Computed values

Formula, Case, Theory, Remark, Surface stress f along the 5.11 Å cell axis (f > 0 for tension) [N/m], "Surface stress f_⊥ (perpendicular to the 5.11 Å cell edge, positive for tension) [N/m]", Absolute in-plane shear surface stress parallel to the 5.11 Å cell edge [N/m]
a free-standing (011) film of 8 cation layers cut from monoclinic (P21/c) Hf0.5Zr0.5O2, "Hf and Zr in alternate planes, with 1 × (O replaced by 2 F) on each face per 38 Å² cell", r²SCAN+rVV10, not checked against measurements, -1.58, 1.92, 0.01